Simulation summary

Mn1 O8 Rh2 Te1 in P2/m by r²SCAN+rVV10 -> density of states within about 0.4 eV of the Fermi level 0.306 states/eV per atom, spin polarisation near the Fermi level 29.65 %, largest spin moment on one atom 2.846 μB
Al4 As1 Ga4 N7 in Cm, neutral vacant nitrogen site (Vac<sub>N</sub>) (site 2 of 7), 32-atom supercell by GGA-PBEsol -> density of states within about 0.4 eV of the Fermi level 0.084 states/eV per atom
La5B2N4O2 in P-1 by OFR2 -> density of states within about 0.4 eV of the Fermi level 0.253 states/eV per atom
Fe1 La2 O6 Zn1 in R-3, neutral iron-on-lanthanum antisite (Fe<sub>La</sub>), 40-atom supercell by AM05 -> density of states within about 0.4 eV of the Fermi level 0.429 states/eV per atom, spin polarisation near the Fermi level -77.91 %, net spin moment of the cell 12.96 μB, largest spin moment on one atom 3.809 μB
Na2NbF6 in P42/mnm, V substituting for Nb, 1 in 4 by HSE -> density of states within about 0.4 eV of the Fermi level 0.176 states/eV per atom, spin polarisation near the Fermi level 100 %, net spin moment of the cell 4 μB, largest spin moment on one atom 1.627 μB
La1 Te3 Zr1 in C2/m, neutral vacant tellurium site (Vac<sub>Te</sub>) (3-fold site), 30-atom supercell by HSEsol -> density of states within about 0.4 eV of the Fermi level 0.462 states/eV per atom
Pt2Zn3Sn2 in P63/mmc, Mg substituting for Sn, 1 in 12 by GGA-PBEsol -> density of states within about 0.4 eV of the Fermi level 0.294 states/eV per atom
Al4 Au4 Ba3 in I-42m, neutral native aluminum interstitial (Al<sub>i</sub>), 33-atom supercell by r²SCAN -> density of states within about 0.4 eV of the Fermi level 0.490 states/eV per atom
Au3 Mn1 Ni6 Pd2 in Pmm2 by GGA-PBEsol (remark: doubtful) -> density of states within about 0.4 eV of the Fermi level 1.434 states/eV per atom, spin polarisation near the Fermi level -36.50 %, largest spin moment on one atom 3.332 μB, energy of mixing from MnPd5Ni6 and MnAu5Ni6 in the Pmm2 structure -7.234 meV/atom
Co5 La1 P3 in Cmcm, substitutional chlorine on the phosphorus site (Cl<sub>P</sub>) (6-fold site), 1 in every 12 substituted by r²SCAN -> density of states within about 0.4 eV of the Fermi level 0.653 states/eV per atom
TiAu4 in C2/m by HSE -> density of states within about 0.4 eV of the Fermi level 0.475 states/eV per atom
Zr2Si2TeSe in P4mm by HSE -> density of states within about 0.4 eV of the Fermi level 0.129 states/eV per atom
Re1 S4 Zr1, substitutional bismuth on the rhenium site (Bi<sub>Re</sub>) in a sheet, 1 in every 6 substituted by GGA-PBEsol -> density of states within about 0.4 eV of the Fermi level 0.347 states/eV per atom
ikunolite (Bi<sub>4</sub>S<sub>3</sub>) by OFR2 -> density of states within about 0.4 eV of the Fermi level 0.185 states/eV per atom
C4 Cr4 Mo2 Nb1 Zr1 in I4mm by r²SCAN -> density of states within about 0.4 eV of the Fermi level 0.605 states/eV per atom, shear modulus (Hill average) 155.2 GPa, Young's modulus (Hill average) 390.7 GPa, energy of mixing from NbMoCr2C2 and ZrMoCr2C2 in the P4mm structure -0.167 meV/atom, Poisson's ratio (Hill average) 0.259, longitudinal speed of sound in a polycrystal 7.918 km/s
Se7 Ta2 Te1 W2 in Pm, substitutional scandium on the tantalum site (Sc<sub>Ta</sub>) (next to 5 Se and 1 Te), 1 in every 4 substituted by LDA -> density of states within about 0.4 eV of the Fermi level 0.495 states/eV per atom
La3TiAlS7 in P63 by OFR2 (remark: doubtful: the cell's symmetry or starting geometry may have kept it from a lower structure) -> density of states within about 0.4 eV of the Fermi level 0.228 states/eV per atom, spin polarisation near the Fermi level 81.11 %
Mn1 V15 in Cmmm, substitutional tungsten on the vanadium site (W<sub>V</sub>) (site 1 of 7), 1 in every 30 substituted by HSE (remark: doubtful: it relaxed to a cell whose proportions differ from the given one's by over 8%) -> density of states within about 0.4 eV of the Fermi level 0.975 states/eV per atom
Yb9Si13Ge2 in R3, far pair by r²SCAN-L (remark: doubtful) -> density of states within about 0.4 eV of the Fermi level 0.366 states/eV per atom
D0c Pt<sub>3</sub>Al, substitutional palladium on the platinum site (Pd<sub>Pt</sub>) (site 1 of 2), 1 in every 24 substituted by HSE12 -> density of states within about 0.4 eV of the Fermi level 0.367 states/eV per atom
Nb1 Rh1 in P4/mmm, substitutional lead on the niobium site (Pb<sub>Nb</sub>), 1 in every 16 substituted by mBEEF -> density of states within about 0.4 eV of the Fermi level 0.784 states/eV per atom
NbIrCo4 in F-43m, Ni substituting for Co, 1 in 16 by HISS (remark: doubtful: the cell isn't fully relaxed) -> density of states within about 0.4 eV of the Fermi level 0.261 states/eV per atom, spin polarisation near the Fermi level -36.35 %, net spin moment of the cell 30.79 μB, largest spin moment on one atom 2.249 μB
Pt5 Se9 Te1 in P3m1, neutral selenium-on-platinum antisite (Se<sub>Pt</sub>) (site 3 of 5), 60-atom supercell by rVV10 -> density of states within about 0.4 eV of the Fermi level 0.311 states/eV per atom
HfTi6SiC4 in P-6m2, neutral Ti vacancy (site 2 of 3), 48-atom cell by HSE -> density of states within about 0.4 eV of the Fermi level 0.315 states/eV per atom
O2 V1 in Cmcm by r²SCAN -> density of states within about 0.4 eV of the Fermi level 0.382 states/eV per atom, spin polarisation near the Fermi level 99.89 %, largest spin moment on one atom 1.518 μB
Sb5 Ti10 Zn1 in C2 by MGGAC (remark: doubtful: the average over energy may be far from the value at the Fermi level itself, and can even change the other way) -> density of states within about 0.4 eV of the Fermi level 0.820 states/eV per atom
La1 Ni1 O3 in R-3c, substitutional strontium on the lanthanum site (Sr<sub>La</sub>), 1 in every 8 substituted by WC -> density of states within about 0.4 eV of the Fermi level 0.561 states/eV per atom, net spin moment of the cell 0.000 μB, largest spin moment on one atom 0.000 μB
Pt1 Si2 Ti2 in P4/mbm, neutral interstitial boron atom (B<sub>i</sub>), 30-atom supercell by OFR2 -> density of states within about 0.4 eV of the Fermi level 0.528 states/eV per atom
AuSnSb in F-43m, neutral Cu interstitial, 24-atom cell by GGA-PBEsol -> density of states within about 0.4 eV of the Fermi level 0.364 states/eV per atom
Ga4 N1 P2 Sb1 in Pmm2 by r²SCAN -> density of states within about 0.4 eV of the Fermi level 0.116 states/eV per atom
Mo1 Pd1 Ti2 in P4/mmm, substitutional tungsten on the molybdenum site (W<sub>Mo</sub>), 1 in every 8 substituted by GGA-PBEsol -> density of states within about 0.4 eV of the Fermi level 0.748 states/eV per atom
B2 RuAl in Pm-3m by WC -> density of states within about 0.4 eV of the Fermi level 0.766 states/eV per atom